Task: estimate the rVV10 result for S [No. 67] (remark: doubtful: it relaxed to a cell whose proportions differ from the given one's by over 8%).
Answer: lowest zone-centre optic mode frequency (negative when imaginary) 76.65 cm^-1

Task: estimate the hybrid DFT (HSE06) result for La4Mg3Ga [No. 166] (at 2 GPa).
Answer: lowest zone-centre optic mode frequency (negative when imaginary) 68.41 cm^-1

Task: estimate the DFT (r2SCAN) result for CsPb2F5 [No. 139].
Answer: lowest zone-centre optic mode frequency (negative when imaginary) 52.05 cm^-1, mean electronic dielectric constant ε_∞ 3.120, directionally averaged long-wavelength refractive index 1.766 and birefringence (n_e − n_o) -0.090

Task: estimate the rigid-ion Morse (force field) result for Gd2Si2O7 [No. 12] (at 5 GPa).
Answer: lowest zone-centre optic mode frequency (negative when imaginary) 97.23 cm^-1

Task: estimate the MACE-MPA-0 (machine-learned potential) result for Cu2NiSn [P4/mmm].
Answer: lowest zone-centre optic mode frequency (negative when imaginary) 100.3 cm^-1

Q: What does r2SCAN+D3(BJ) give for OCl2 [No. 141]?
A: The lowest zone-centre optic mode frequency (negative when imaginary) is 67.83 cm^-1.

Task: estimate the GFN1-xTB (tight binding) result for GeSi5C5Sn [No. 156].
Answer: lowest zone-centre optic mode frequency (negative when imaginary) 67.84 cm^-1

Task: estimate the PET-OMAD-S (machine-learned potential) result for RbY2InS4 [No. 187].
Answer: lowest zone-centre optic mode frequency (negative when imaginary) 42.32 cm^-1

Q: What does DFT (r2SCAN) give for TiRhAl2 [No. 99]?
A: The lowest zone-centre optic mode frequency (negative when imaginary) is 178.3 cm^-1.

Q: What does SevenNet-l3i5 (machine-learned potential) give for CdAs2PbO6 [R3]?
A: The lowest zone-centre optic mode frequency (negative when imaginary) is 38.25 cm^-1.

Q: What does PET-MAD-S 1.6 (machine-learned potential) give for MgZn3Se4 [No. 215]?
A: The lowest zone-centre optic mode frequency (negative when imaginary) is 72.67 cm^-1.

Task: estimate the PET-MAD-S 1.6 (machine-learned potential) result for Ta2TiAlN2 [No. 129].
Answer: lowest zone-centre optic mode frequency (negative when imaginary) 59.82 cm^-1